Hg3Zn3Se2S2Te2 in Cm, #8 by HSE06 => computed electronic band gap 0.88 eV